First-principles data

PBEsol on HSE06 geometries gives Pt_Ge in diamond-cubic Ge (space group Fd-3m) (at the measured lattice, charge +1, spin 1/2, about C3v symmetry, nucleus: Ge with 4 Ge at 2.44 to 2.46 Å, 4.05 Å from the atom with the most spin, mean of 3 alike) (remark: sensitive to the k-mesh; rough, as it's sensitive to the k-mesh; the isotropic part lacks core polarization) an isotropic ⁷³Ge hyperfine coupling a of -22.3 MHz and an axial ⁷³Ge hyperfine coupling b (A∥ = a + 2b) of -1.56 MHz.